| crystal | space group | case | theory | remark | result | experiment |
|---|---|---|---|---|---|---|
| monoclinic Y4O2IBr3 | Cm | - | rev-vdW-DF2 | - | atomic volume 26 A^3/atom | - |
| monoclinic SrCu2In5 | C2/m | (001)-oriented surface, 12.1 Å thin film | DFT-HSE06 | - | DOS near E_F (about ±0.2 eV) 0.331 states/eV per atom | - |
| rhombohedral YSc2Pd4Zn | R-3m | Zn-site In, 1 of 4 replaced | DFT-PBEsol | - | DOS near E_F (about ±0.4 eV) 0.622 states/eV per atom | - |
| monoclinic Hf3VS2Se6 | Cm | freestanding sheet, 1-layer | r2SCAN+D3(BJ) | - | DOS near E_F (about ±0.2 eV) 0.199 states/eV per atom; spin polarisation of the electronic states near the Fermi level 76.25 %; largest atomic spin magnetic moment 1.273 μB | - |
| InGaO3 II | - | In-site Ru, 1 of 6 replaced | DFT-r2SCAN | doubtful: the cell isn't fully relaxed | total magnetization of the cell 1.045 μB; largest atomic spin magnetic moment 0.786 μB | - |
| monoclinic MoTlOCl4 | C2 | freestanding sheet, 1-layer | MS-PBEl | - | electron affinity χ 5.3 eV | - |
| bcc Fe | - | (110)-oriented surface, 9.9 Å thin film | MEAM (force field) | - | E_surf 2.3 J/m^2 | Fe (bcc, Im-3m): mean surface energy 2.1 J/m² |
| orthorhombic Hf3Ti2In | Cmmm | (010)-oriented surface, 19.8 Å thin film | DFT (LDA) | doubtful: it includes the strain energy of another functional's geometry | E_surf 2.4 J/m^2 | - |
| orthorhombic TaSn2 | Fddd | (010)-oriented surface, 4.9 Å thin film | DFT (LDA) | doubtful: it includes the strain energy of another functional's geometry | E_surf 1.4 J/m^2 | - |
| monoclinic Sn3ZnO4 | Pm | - | r2SCAN+rVV10 | - | theoretical electronic band gap 0.6 eV | - |
| Pb2GeBr6 | P-31m | - | SG4 | doubtful: it includes the strain energy of another functional's geometry | ΔE_f -0.8 eV atom⁻¹ | - |
| tetragonal LaRhNiAl2 | P4/nmm | (100)-oriented surface, 4.3 Å thin film | DFT-PBEsol | - | E_surf 1.3 J/m^2 | - |